{"compound": "AgCuI2", "space_group": "Pmn2_1", "method": "r2SCAN with spin–orbit coupling", "SOC-induced split-off energy of the valence band [eV]": 0.39, "spin-orbit-induced spin splitting in the valence band [meV]": 0.00, "spin-splitting parameter α of the valence band [eV Å]": 0.09, "spin splitting of the conduction band [meV]": 0.00}
{"compound": "NaSrHfSbO6", "space_group": "F-43m", "method": "r2SCAN with spin–orbit coupling", "SOC-induced split-off energy of the valence band [eV]": 0.018, "spin-orbit-induced spin splitting in the valence band [meV]": 0.00, "spin splitting of the conduction band [meV]": 0.00}
{"compound": "ordered Mg0.5Cd0.5Se0.5S0.5", "space_group": "P3m1", "method": "r2SCAN with spin–orbit coupling", "SOC-induced split-off energy of the valence band [eV]": 0.18, "spin-orbit-induced spin splitting in the valence band [meV]": 0.00, "spin splitting of the conduction band [meV]": 0.00}
{"compound": "magnesium selenide (MgSe)", "space_group": "Pm-3n", "method": "r2SCAN with spin–orbit coupling", "SOC-induced split-off energy of the valence band [eV]": 0.078, "spin-orbit-induced spin splitting in the valence band [meV]": 0.00, "spin-splitting parameter α of the valence band [eV Å]": 0.00, "spin splitting of the conduction band [meV]": 0.00, "k-linear conduction-band spin-splitting coefficient [eV Å]": 0.00}
{"compound": "ordered RbBr0.5Cl0.5", "space_group": "R-3m", "method": "r2SCAN with spin–orbit coupling", "SOC-induced split-off energy of the valence band [eV]": 0.41, "spin-orbit-induced spin splitting in the valence band [meV]": 0.00, "spin-splitting parameter α of the valence band [eV Å]": 0.00, "spin splitting of the conduction band [meV]": 0.00, "k-linear conduction-band spin-splitting coefficient [eV Å]": 0.00}
{"compound": "Cs4HfSe4", "space_group": "I-42m", "method": "r2SCAN with spin–orbit coupling", "SOC-induced split-off energy of the valence band [eV]": 0.21, "spin-orbit-induced spin splitting in the valence band [meV]": 10, "spin splitting of the conduction band [meV]": 9, "k-linear conduction-band spin-splitting coefficient [eV Å]": 0.17}
{"compound": "In2Te2S", "space_group": "Imm2", "method": "r2SCAN with spin–orbit coupling", "SOC-induced split-off energy of the valence band [eV]": 0.50, "spin-orbit-induced spin splitting in the valence band [meV]": 2, "spin-splitting parameter α of the valence band [eV Å]": 0.13, "spin splitting of the conduction band [meV]": 25, "k-linear conduction-band spin-splitting coefficient [eV Å]": 0.85}
{"compound": "ZnGaAlTe4", "space_group": "I-4", "method": "r2SCAN with spin–orbit coupling", "SOC-induced split-off energy of the valence band [eV]": 0.83, "spin-orbit-induced spin splitting in the valence band [meV]": 0.00, "spin-splitting parameter α of the valence band [eV Å]": 0.05, "spin splitting of the conduction band [meV]": 0.00, "k-linear conduction-band spin-splitting coefficient [eV Å]": 0.12}
{"compound": "TlAg2AlSe4", "space_group": "I-4", "method": "r2SCAN with spin–orbit coupling", "SOC-induced split-off energy of the valence band [eV]": 0.20, "spin-orbit-induced spin splitting in the valence band [meV]": 25, "spin-splitting parameter α of the valence band [eV Å]": 0.24, "spin splitting of the conduction band [meV]": 0.00, "k-linear conduction-band spin-splitting coefficient [eV Å]": 0.09}
{"compound": "elpasolite-type K2NaGaF6", "space_group": "Fm-3m", "method": "r2SCAN with spin–orbit coupling", "SOC-induced split-off energy of the valence band [eV]": 0.032, "spin-orbit-induced spin splitting in the valence band [meV]": 0.00, "spin-splitting parameter α of the valence band [eV Å]": 0.00, "spin splitting of the conduction band [meV]": 0.00, "k-linear conduction-band spin-splitting coefficient [eV Å]": 0.00}
{"compound": "Ag3CuI4", "space_group": "I-42m", "method": "r2SCAN with spin–orbit coupling", "SOC-induced split-off energy of the valence band [eV]": 0.43, "spin-orbit-induced spin splitting in the valence band [meV]": 0.00, "spin-splitting parameter α of the valence band [eV Å]": 0.07, "spin splitting of the conduction band [meV]": 0.00}
{"compound": "ordered Cd0.5Zn0.5Se", "space_group": "P-4m2", "method": "r2SCAN with spin–orbit coupling", "SOC-induced split-off energy of the valence band [eV]": 0.36, "spin-orbit-induced spin splitting in the valence band [meV]": 0.00, "spin splitting of the conduction band [meV]": 0.00}